compound & symmetry & theory & computed energy band gap [eV] \\
\hline
CdSn4Te5 & P3m1, No. 156 & DD-RSH-CAM with spin-orbit coupling & 0.62 \\
Cd2GaAlSb2Te2 & Pm, No. 6 & DD-r²SCANH with spin-orbit coupling & 1.33 \\
BeSeO4 & P3121 & DD-RSH-CAM with spin-orbit coupling & 9.07 \\
Se2S & C2, No. 5 & HSE06 & 2.25 \\
SbAs3O6 & P213 & HSE06 & 4.76 \\
ordered ZnSe0.5S0.5 & P-4m2, No. 115 & DD-RSH-CAM with spin-orbit coupling & 3.28 \\
CsYO2 & P6_3/mmc, No. 194 & HSE06 & 4.24 \\
BaRe2O8 & I-4, No. 82 & G0W0 with spin-orbit coupling & 6.98 \\